Computed values

compound & symmetry & system & theory & remark & result \\
\hline
manganese disilicide & P6$_2$22 & - & DFT-r2SCAN & - & softest optical mode frequency at q = 0 (negative if unstable) 86.19 1/cm \\
LuMoO$_4$Br & P-1 & - & PET-OMAD-S (machine-learned potential) & - & softest optical mode frequency at q = 0 (negative if unstable) 48.58 1/cm \\
ordered Mg$_{0.25}$Zn$_{0.75}$O & P-4m2 & - & BLYP & - & softest optical mode frequency at q = 0 (negative if unstable) 104.9 1/cm \\
MoTiY2O8 & I-4 & - & CHGNet 0.3.0+D3(BJ) (machine-learned potential) & - & softest optical mode frequency at q = 0 (negative if unstable) -69.86 1/cm \\
CdI2-type hafnium diselenide & - & +4.5% shear strain between [1-100] and [0001] & optB86b-vdW & - & softest optical mode frequency at q = 0 (negative if unstable) 90.64 1/cm \\
HgIn$_4$As$_4$Se & R3m & on the lattice of HgIn4As4S & SevenNet-l3i5+D3(BJ) (machine-learned potential) & - & softest optical mode frequency at q = 0 (negative if unstable) 20.73 1/cm \\
montroydite (mercuric oxide) & Pnma & -1% biaxial strain in the (001) plane & rVV10 & - & softest optical mode frequency at q = 0 (negative if unstable) 35.74 1/cm \\
perovskite KZnF3 & Pm-3m & +1.5% biaxial strain in the (001) plane & DFT-PBEsol & - & softest optical mode frequency at q = 0 (negative if unstable) 111.3 1/cm \\
In$_3$GaAsSb$_3$ & R3m & - & DFT-r2SCAN & - & softest optical mode frequency at q = 0 (negative if unstable) 30.07 1/cm \\
BaZnGe & P6$_3$/mmc & +1.6% biaxial strain in the (0001) plane & HSEsol & - & softest optical mode frequency at q = 0 (negative if unstable) 66.90 1/cm \\
RuAl$_7$ & P-1 & - & DFT-PBEsol & - & softest optical mode frequency at q = 0 (negative if unstable) 125.0 1/cm; total EPC strength λ 0.745; mean free path of electrons at room temperature 4.294 nm \\
SrAg2S2 & I41/amd & +1% uniaxial strain along [110] & PET-OMat-S (machine-learned potential) & - & softest optical mode frequency at q = 0 (negative if unstable) 24.24 1/cm \\
KB$_3$S$_5$ & P1 & +2.4% uniaxial strain along [010], other dimensions held & DFT-r2SCAN & - & softest optical mode frequency at q = 0 (negative if unstable) 67.44 1/cm \\
FeB-type TiSi & Pnma & - & DFT-r2SCAN & - & softest optical mode frequency at q = 0 (negative if unstable) 174.0 1/cm \\
ZrSi$_4$C$_5$ & I-4 & - & GFN1-xTB (tight binding) & - & softest optical mode frequency at q = 0 (negative if unstable) 162.4 1/cm \\
MgZn$_5$S$_6$ & P3m1 & - & DFT-r2SCAN & - & softest optical mode frequency at q = 0 (negative if unstable) 39.26 1/cm; mean phonon thermal conductivity κ$_{ph}$ at a temperature of 300 K 21.29 W/mK; κ$_{lat}$ ⊥ c at room temperature 23.85 W/mK; average lattice thermal conductivity of the isotopically pure crystal at room temperature 22.37 W/mK \\
4H-SiC & P63mc & +1.5% shear strain between [0001] and [1-100] & non-SCC DFTB (tight binding) & - & softest optical mode frequency at q = 0 (negative if unstable) 202.5 1/cm \\
O1-nickel dioxide & - & - & PET-MAD-S 1.6+D3(BJ) (machine-learned potential) & - & softest optical mode frequency at q = 0 (negative if unstable) 527.9 1/cm \\
Sn3Si6C & Imm2 & +3% biaxial strain in the (001) plane, other dimensions held & DFT-PBEsol & - & softest optical mode frequency at q = 0 (negative if unstable) -101.9 1/cm \\
In$_3$AlAs$_2$Bi$_2$ & P3m1 & - & PET-OMat-S (machine-learned potential) & - & softest optical mode frequency at q = 0 (negative if unstable) 20.28 1/cm \\
magnetite (iron(II,III) oxide) & - & at 15 GPa & CHGNet 0.3.0 (machine-learned potential) & - & softest optical mode frequency at q = 0 (negative if unstable) -917.9 1/cm \\
skippenite (Bi$_2$Se$_2$Te) & - & +0.75% biaxial strain in the (0001) plane & HSE06+D3(BJ) & - & softest optical mode frequency at q = 0 (negative if unstable) 46.11 1/cm \\
Ga$_4$PAs$_2$Sb & P-4m2 & - & DFT-r2SCAN & doubtful & softest optical mode frequency at q = 0 (negative if unstable) 58.63 1/cm \\
3R-tantalum disulfide & R3m & +2% biaxial strain in the (0001) plane, other dimensions held & rev-vdW-DF2 & - & softest optical mode frequency at q = 0 (negative if unstable) 215.2 1/cm \\